Compound	Symmetry	System	Functional	Remark	Result
V4Li2Na2SeS7	Cm	-	PBEsol	-	longitudinal wave velocity of the polycrystalline aggregate 6.389 km s⁻¹; vt (polycrystal) 3.829 km s⁻¹; Debye temperature from elastic wave velocities 508.9 K
AlZn2Ag4	Cmmm	neutral missing silver atom (10-fold site), 28-atom supercell	r2SCAN	doubtful	density of states within about 0.4 eV of the Fermi energy 0.282 states/eV per atom
In3Ag2RhLa3	P31m	zinc-on-indium substitution, 1 of 9 replaced	r2SCAN	-	energy of substitution 0.7 eV
MgZn3S2Se2	R3m	neutral S vacancy (next to 4 Zn), 32-atom cell	PBE0	-	calculated widest band gap in the vicinity of the Fermi level 3.099 eV; calculated HOMO-LUMO gap 3.099 eV
Al9CuAgTi	P4mm	-	HSE06	-	density of states within about 0.4 eV of the Fermi energy 0.328 states/eV per atom
WNb(001) surface	P4/nmm	6.5 Å thin film	TM	-	density of states within about 0.2 eV of the Fermi energy 1.663 states/eV per atom
Ag5La4Ca(110) surface	P4/mmm	10.5 Å thin film	BEEF-vdW	doubtful: it includes the strain energy of another functional's geometry	E_surf 0.8 J m⁻²
WTaSi4	C2/m	germanium-on-silicon substitution (next to 5 Si, 4 Ta and 1 W), 1 of 24 replaced	r²SCAN+SOC	-	energy of substitution 0.6 eV
PtWNb6(100) surface	I4/mmm	11.4 Å thin film	LDA	-	calculated bandgap 0.0 eV
Ba2IrO4	I4/mmm	(001) surface, 13.2 Å film	LDA	-	density of states within about 0.2 eV of the Fermi energy 0.549 states/eV per atom
NiSr2O3Cl	-	(100) film, thickness ≈ 8 Å, V substituted for the outermost Ni	HSE12	-	ionization energy 5.3 eV
ordered In0.625Al0.375As	P222	-	evGW0@r²SCAN	-	calculated widest band gap in the vicinity of the Fermi level 1.085 eV; calculated HOMO-LUMO gap 1.085 eV
PbClBr	Pnma	-	HSE06	-	calculated minimum vertical band gap 4.450 eV
IrCu3Al6	P3m1	-	PET-OMAD-S (machine-learned potential)	-	second-order elastic constant C44 58.92 GPa; Poisson's ratio (Voigt–Reuss–Hill average) 0.266; longitudinal wave velocity of the polycrystalline aggregate 5.768 km s⁻¹; vt (polycrystal) 3.256 km s⁻¹; Debye temperature from elastic wave velocities 438.8 K
In8CoCa2	P4/mmm	-	PBEsol	-	density of states within about 0.4 eV of the Fermi energy 0.468 states/eV per atom
Pt4BaB4(001) surface	I4/m	7.0 Å thin film	r2SCAN	doubtful: the cells may differ in a second way, such as a distortion that only some of them made, so their differences needn't come from the stated change	electron work function 3.8 eV
Al2BiLaO6	R3	neutral antisite lanthanum on the aluminum sublattice (site 2 of 2), supercell size: 40 atoms, reference: pure elements	r²SCAN+D3(BJ)-ATM	-	defect formation enthalpy ΔHf 4.9 eV
UCdO4	Cmmm	(010) surface, 10.6 Å film	HSEsol	-	calculated bandgap 3.8 eV
Fe8MoHf3	Cm	neutral missing iron atom (site 2 of 4), supercell size: 36 atoms, reference: pure elements	r2SCAN	doubtful	defect formation enthalpy ΔHf 3.2 eV
A15 PtMo3	Pm-3n	palladium-on-molybdenum substitution, dopant: Pd, 2.08%	optPBE-vdW	doubtful	density of states within about 0.4 eV of the Fermi energy 1.006 states/eV per atom
Al3Ti	I4/mmm	bismuth-on-titanium substitution (site 2 of 2), dopant: Bi, 12.5%	PBEsol+DMFT	-	maximum PM-phase persistent d-shell moment 0.164 Bohr magnetons; maximum equal-time d-shell moment 1.674 Bohr magnetons
Al2GaP3(110) surface	C222_1	10.4 Å thin film	LDA	-	calculated bandgap 0.8 eV
CuMgP	F-43m	-	r2SCAN	-	me* 0.44 m0
Hf6CuTe2	P-62m	-	HSE06	-	density of states within about 0.4 eV of the Fermi energy 0.399 states/eV per atom
Al2Au3	Pnma	copper-on-gold substitution (next to 6 Al and 4 Au), 1 of 24 replaced	BEEF-vdW	doubtful: it includes the strain energy of another functional's geometry	energy of substitution 0.5 eV
Rh2CuSi	P4/mmm	In substituting for Si, 1 in 8	r2SCAN	-	unit cell dimension a 2.923 Å; unit-cell edge length c 6.017 Å; average bond length at the dopant site (8 nearest neighbors) 2.609 Å; ΔV/V (per-atom volumes) 1.969 %
Sc2Sr2BaO6(101) surface	I4/mmm	8.0 Å thin film	SCAN+rVV10	-	calculated minimum vertical band gap 3.219 eV
TiBaO3	Amm2	neutral missing oxygen atom (next to 2 Ti), 30-atom supercell	r2SCAN	doubtful: the moment doesn't fit the electron count, so bands are partly filled on this k-mesh	total spin magnetic moment of the cell 1.425 Bohr magnetons; largest on-site spin moment 0.247 Bohr magnetons
NaSe2	I-42d	sulfur-on-selenium substitution (4-fold site), 1 of 32 replaced	r²SCAN+D3(BJ)	-	energy of substitution -0.1 eV
K2N2F	C2/m	-	r2SCAN	-	V/N 18 Å^3/atom
CrAsTe	P213	(001) surface, 9.4 Å film	r2SCAN	-	magnetic moment per atom 1.0 Bohr magnetons per atom
Y3RhPd2InSn2	Amm2	(110) surface, 5.3 Å film	r2SCAN	-	mean NN distance 2.752 Å; distance between the top and bottom atomic planes of the slab 4.534 Å; shortest interatomic distance d_min 2.652 Å